First-principles data

Calculations on LuCu3Fe4O12 (space group Im-3) with r2SCAN+U yield a mean atoms-in-molecules (AIM) basin volume for Lu of 11.7 Å³, a mean atoms-in-molecules (AIM) basin volume for Cu of 9.2 Å³, a mean atoms-in-molecules (AIM) basin volume for Fe of 7.2 Å³ and a mean atoms-in-molecules (AIM) basin volume for O of 10.9 Å³.